[optB88-vdW on rev-vdW-DF2 geometries] clean cobalt (0001) surface, ordered monolayer of the phosphonic acid C8H19O3P (R-PO(OH)2 → RPO3H* + ½ H2, R = octyl), packing density 4.76 molecules/nm², 1 per supercell (remark: not checked against measurements; uncertain by about 0.2 μB): adsorbate-induced shift in the spin moment of the FM slab = 0.0 μB per molecule